DFT results

MgZn3Se4 (P-43m), interstitial Ru atom, ordered alloy by DD-RSH-CAM (remark: a lower state may be missing; this method missed its lab check on levels) → zero-phonon energy for hole capture at a centre of charge 0 2.20 eV, relaxation energy for hole capture in charge state 0 0.32 eV, mean energy of the phonons coupled to hole capture by a centre of charge 0 28 meV, Huang–Rhys factor S (lower bound, hole capture, q = 0) 11.2, classical activation barrier to radiationless hole capture at a centre of charge 0 2.79 eV, luminescence band maximum for radiative capture of a hole by the defect with charge 0 1.88 eV
Te-I, interstitial N atom by HSE06 hybrid DFT (remark: an unsure finite-size correction; a lower state may be missing; this method missed its lab check on levels) → ZPL position for electron capture by a center of charge 0 0.33 eV
CaF2 (Fm-3m), Au on Ca's site by HSE06 hybrid DFT → ZPL position for electron capture by a center of charge 0 5.19 eV, E_rel (e⁻ capture at q = 0) 2.29 eV, average vibrational quantum for electron capture by a centre of charge 0 48 meV, lower-bound estimate of the Huang–Rhys parameter S for electron trapping in charge state 0 47.6, classical energy barrier to non-radiative electron capture by the defect in charge state 0 0.92 eV, free-to-bound emission peak (radiative electron capture, initial q = 0) 2.90 eV
ScAl7N8 (Cm), Pd substitutional on Al, chemically ordered alloy, 2a site, 4 N neighbors, mean bond length 1.91 Å by DD-RSH-CAM → ZPL position for electron capture by a center of charge 0 3.43 eV, E_rel (e⁻ capture at q = 0) 0.61 eV, average vibrational quantum for electron capture by a centre of charge 0 78 meV, lower-bound estimate of the Huang–Rhys parameter S for electron trapping in charge state 0 7.8, classical energy barrier to non-radiative electron capture by the defect in charge state 0 3.26 eV, free-to-bound emission peak (radiative electron capture, initial q = 0) 2.82 eV
tetragonal perovskite BaTiO3, interstitial Ag atom by HSE06 hybrid DFT (remark: the perfect host is probably unstable at 0 K; a lower state may be missing; this method missed its lab check on levels) → zero-phonon energy for hole capture at a centre of charge +1 1.82 eV, relaxation energy for hole capture in charge state +1 1.02 eV, mean energy of the phonons coupled to hole capture by a centre of charge +1 60 meV, Huang–Rhys factor S (lower bound, hole capture, q = +1) 17.1, classical activation barrier to radiationless hole capture at a centre of charge +1 0.16 eV, luminescence band maximum for radiative capture of a hole by the defect with charge +1 0.80 eV
galena (PbS) (Fm-3m), interstitial C atom by r²SCAN+rVV10 with HSE06 band edges (remark: a lower state may be missing; this method missed its lab check on levels) → ZPL position for electron capture by a center of charge +1 0.55 eV, E_rel (e⁻ capture at q = +1) 0.18 eV, average vibrational quantum for electron capture by a centre of charge +1 37 meV, classical energy barrier to non-radiative electron capture by the defect in charge state +1 0.19 eV, full width at half maximum of the emission band at 300 K for electron capture at charge +1 0.25 eV
2H-MoSe2, Au substitutional on Mo by DD-RSH-CAM → ZPL position for electron capture by a center of charge 0 0.79 eV, E_rel (e⁻ capture at q = 0) 0.16 eV, average vibrational quantum for electron capture by a centre of charge 0 16 meV, lower-bound estimate of the Huang–Rhys parameter S for electron trapping in charge state 0 10.0, classical energy barrier to non-radiative electron capture by the defect in charge state 0 0.61 eV, free-to-bound emission peak (radiative electron capture, initial q = 0) 0.63 eV
hexagonal MoTe2, Er substitutional on Mo by r²SCAN+rVV10 with HSE06 band edges (remark: the carriers may be the host's own; this method missed its lab check on levels) → ZPL position for electron capture by a center of charge 0 0.72 eV, E_rel (e⁻ capture at q = 0) 0.06 eV, full width at half maximum of the emission band at 300 K for electron capture at charge 0 0.13 eV
GaAlSb2 (P-4m2), interstitial W, an ordered alloy by HSE06 hybrid DFT (remark: a lower state may be missing; this method missed its lab check on levels) → ZPL position for electron capture by a center of charge +1 0.57 eV, E_rel (e⁻ capture at q = +1) 0.09 eV, free-to-bound emission peak (radiative electron capture, initial q = +1) 0.49 eV, full width at half maximum of the emission band at 300 K for electron capture at charge +1 0.16 eV
cubic ZnTe, interstitial Pt atom by HSE06 hybrid DFT (remark: a lower state may be missing; this method missed its lab check on levels) → ZPL position for electron capture by a center of charge +1 2.11 eV, E_rel (e⁻ capture at q = +1) 0.16 eV, average vibrational quantum for electron capture by a centre of charge +1 19 meV, lower-bound estimate of the Huang–Rhys parameter S for electron trapping in charge state +1 8.4, classical energy barrier to non-radiative electron capture by the defect in charge state +1 5.80 eV, free-to-bound emission peak (radiative electron capture, initial q = +1) 1.95 eV
GaAl3P4 (P-43m), Cu on Al's site, an ordered alloy by r²SCAN with HSE06 band edges + a polaron self-interaction correction (remark: this method missed its lab check on levels) → ZPL position for electron capture by a center of charge -1 0.90 eV, E_rel (e⁻ capture at q = -1) 0.17 eV, average vibrational quantum for electron capture by a centre of charge -1 34 meV, lower-bound estimate of the Huang–Rhys parameter S for electron trapping in charge state -1 5.1, classical energy barrier to non-radiative electron capture by the defect in charge state -1 0.77 eV, full width at half maximum of the emission band at 300 K for electron capture at charge -1 0.24 eV
Al2SbAs (P-4m2), interstitial Ni atom, ordered alloy by r²SCAN+rVV10 with HSE06 band edges (remark: a lower state may be missing) → ZPL position for electron capture by a center of charge +1 1.02 eV, E_rel (e⁻ capture at q = +1) 0.14 eV, average vibrational quantum for electron capture by a centre of charge +1 35 meV, lower-bound estimate of the Huang–Rhys parameter S for electron trapping in charge state +1 4.0, classical energy barrier to non-radiative electron capture by the defect in charge state +1 1.36 eV, full width at half maximum of the emission band at 300 K for electron capture at charge +1 0.22 eV
rhombohedral perovskite LaAlO3, Er substitutional on Al by r²SCAN with HSE06 band edges + a polaron self-interaction correction → ZPL position for electron capture by a center of charge +1 4.67 eV, E_rel (e⁻ capture at q = +1) 1.10 eV, average vibrational quantum for electron capture by a centre of charge +1 59 meV, lower-bound estimate of the Huang–Rhys parameter S for electron trapping in charge state +1 18.6, classical energy barrier to non-radiative electron capture by the defect in charge state +1 2.89 eV, full width at half maximum of the emission band at 300 K for electron capture at charge +1 0.67 eV
orthorhombic PbZrO3, W substitutional on Pb, 4h site, CN = 8 (O), d_avg = 2.73 Å by r²SCAN with HSE06 band edges → zero-phonon energy for hole capture at a centre of charge +2 2.31 eV, relaxation energy for hole capture in charge state +2 1.07 eV, mean energy of the phonons coupled to hole capture by a centre of charge +2 59 meV, classical activation barrier to radiationless hole capture at a centre of charge +2 0.36 eV, emission linewidth at 300 K for hole capture by the +2 charge state 0.66 eV
InAlP2 (P-4m2), Sn substitutional on Al by DD-RSH-CAM (remark: a lower state may be missing; a charge may not be stable; this method missed its lab check on levels) → zero-phonon energy for hole capture at a centre of charge 0 2.15 eV, relaxation energy for hole capture in charge state 0 0.34 eV, mean energy of the phonons coupled to hole capture by a centre of charge 0 36 meV, Huang–Rhys factor S (lower bound, hole capture, q = 0) 9.4, classical activation barrier to radiationless hole capture at a centre of charge 0 2.44 eV, luminescence band maximum for radiative capture of a hole by the defect with charge 0 1.81 eV
Zn4SeS3 (P-43m), Hf substitutional on Zn, ordered alloy by HSE06 hybrid DFT → zero-phonon energy for hole capture at a centre of charge +1 2.01 eV, relaxation energy for hole capture in charge state +1 0.38 eV, mean energy of the phonons coupled to hole capture by a centre of charge +1 35 meV, Huang–Rhys factor S (lower bound, hole capture, q = +1) 11.0, classical activation barrier to radiationless hole capture at a centre of charge +1 1.73 eV, luminescence band maximum for radiative capture of a hole by the defect with charge +1 1.63 eV
CdI2-type HfS2, interstitial Pd atom by DD-RSH-CAM (remark: a lower state may be missing; this method missed its lab check on levels) → zero-phonon energy for hole capture at a centre of charge 0 1.10 eV, relaxation energy for hole capture in charge state 0 1.24 eV
InAl3As4 (P-43m), Ba substitutional on In, ordered alloy by HSE06 hybrid DFT (remark: not checked against measurements) → ZPL position for electron capture by a center of charge 0 1.29 eV, E_rel (e⁻ capture at q = 0) 0.25 eV, average vibrational quantum for electron capture by a centre of charge 0 23 meV, classical energy barrier to non-radiative electron capture by the defect in charge state 0 1.08 eV, free-to-bound emission peak (radiative electron capture, initial q = 0) 1.04 eV, full width at half maximum of the emission band at 300 K for electron capture at charge 0 0.28 eV
MgZnSe2 (P-4m2), Si on Mg's site, an ordered alloy by r²SCAN+rVV10 with HSE06 band edges → zero-phonon energy for hole capture at a centre of charge 0 1.93 eV, relaxation energy for hole capture in charge state 0 1.24 eV, emission linewidth at 300 K for hole capture by the 0 charge state 0.61 eV
stibnite Sb2S3 (Pnma), Ge on S's site, on the 4c site with 3 Sb neighbours at a mean 2.75 Å by r²SCAN+rVV10 with HSE06 band edges → zero-phonon energy for hole capture at a centre of charge -2 1.06 eV, relaxation energy for hole capture in charge state -2 0.39 eV, mean energy of the phonons coupled to hole capture by a centre of charge -2 18 meV, Huang–Rhys factor S (lower bound, hole capture, q = -2) 20.9, classical activation barrier to radiationless hole capture at a centre of charge -2 0.29 eV, emission linewidth at 300 K for hole capture by the -2 charge state 0.34 eV
zircon (ZrSiO4), Cr substitutional on Zr by HSE06 hybrid DFT (remark: this method missed its lab check on levels) → zero-phonon energy for hole capture at a centre of charge -2 4.37 eV, relaxation energy for hole capture in charge state -2 1.50 eV, mean energy of the phonons coupled to hole capture by a centre of charge -2 61 meV, Huang–Rhys factor S (lower bound, hole capture, q = -2) 24.4, classical activation barrier to radiationless hole capture at a centre of charge -2 1.38 eV, luminescence band maximum for radiative capture of a hole by the defect with charge -2 2.87 eV